First-principles data

Within rev-vdW-DF2, the band of the bend of GeH bonded to three Ge (4 modes per cell) at the reacting site after the step PH3(g) → PH2* + H* (at two bonded surface atoms (bare Ge and bare Ge)) on Ge(110) surface with all other sites capped by H (1.4 nm² cell) (remark: the product may have lower forms) is found to have an intensity-weighted mean harmonic frequency of 537 cm-1.
The P_{C}–H_{i} center in 4H-SiC (4H polytype, charge 0, Cs symmetry, local vibrational mode: the 2nd highest of 3) was studied in PBEsol at r2SCAN's lattice, where its harm. freq. equals 1410 cm-1.
The band of the antisymmetric Si-H stretch of SiH2 bonded to C and Si (one mode per cell) at the reacting site before the step SiH2CH3* → SiH* + CH4(g) (at two bonded surface atoms (Si-SiH2CH3 and Si-H)) on Si(110) surface with all other sites capped by H (1.3 nm² cell) was studied in rev-vdW-DF2, where its harm. freq. equals 2139 cm-1.
Within r²SCAN, the P_{Si}–H_{i} center in sinoite (Si2N2O) (charge 0, C1 symmetry, local vibrational mode: the 2nd highest of 4, a bend or wag of H across its bond to P) is found to have a harm. freq. of 1419 cm-1 and a ¹⁸O-labelled mode wavenumber in the harmonic approximation (label replacing one ¹⁶O at 1.61 Å from the P of the defect) of 1416 cm-1.